amorphous mixed oxide of indium, gallium and zinc in the atomic proportions 1:4:1, Ga atom (with a share of the trapped electrons; neighbours O at 1.95, 2.01, 2.03 and 2.07 Å; nearest metal Ga at 2.54 Å; 1.68 Å from the defect) at an O vacancy (charge 0; the missing O was bonded to 2 Ga; nearest metals Ga at 1.7 Å, Ga at 1.7 Å, Zn at 2.7 Å, Ga at 2.9 Å and Zn at 3.1 Å) | DFT (r2SCAN) (remark: a learned potential made the glass) | s-electron gain inside the atomic sphere vs. the same atom with no defect 0.10
amorphous mixed oxide of indium, gallium and zinc in the atomic proportions 1:2:1, Ga atom (with a share of the trapped electrons; neighbours O at 1.96, 1.98 and 2.01 Å; H at 1.76 Å; nearest metal Ga at 2.43 Å; 1.36 Å from the defect) at an O vacancy holding one H (charge -1; as H on metal; the missing O was bonded to 2 Ga and 1 Zn; nearest metals Ga at 1.4 Å, Ga at 2.1 Å, Zn at 2.6 Å, Ga at 2.9 Å and Ga at 3.1 Å) | DFT (r2SCAN) (remark: a learned potential made the glass; it may ionize in a larger cell; metals trap two of the electrons, and in HSE06 such forms are almost never as stable as charge +1) | s-electron gain inside the atomic sphere vs. the same atom with no defect 0.11
amorphous In-Ga oxide (In:Ga = 2:1), In atom (with a share of the trapped electrons; neighbours O at 2.22, 2.26, 2.28 and 2.49 Å; nearest metal Ga at 2.80 Å; 2.67 Å from the defect) at interstitial H (charge -1; as a hydroxyl; nearest metals Ga at 2.5 Å, In at 2.7 Å, In at 2.8 Å, In at 3.0 Å and In at 3.1 Å) | DFT (r2SCAN) (remark: a learned potential made the glass; it may ionize in a larger cell; metals trap two of the electrons, and in HSE06 such forms are almost never as stable as charge +1; includes a lasting rearrangement of the glass) | s-electron gain inside the atomic sphere vs. the same atom with no defect 0.17
amorphous GaZnO_x (Ga/Zn = 1/2), Zn atom (with a share of the trapped electrons; neighbours O at 1.94, 2.08 and 2.15 Å; nearest metal Zn at 2.46 Å; 4.96 Å from the defect) at interstitial H (charge -1; as a hydroxyl; nearest metals Zn at 2.4 Å, Zn at 2.4 Å, Zn at 2.7 Å, Zn at 2.9 Å and Ga at 3.3 Å) | DFT (r2SCAN) (remark: a learned potential made the glass; metals trap two of the electrons, and in HSE06 such forms are almost never as stable as charge +1; includes a lasting rearrangement of the glass) | s-electron gain inside the atomic sphere vs. the same atom with no defect 0.07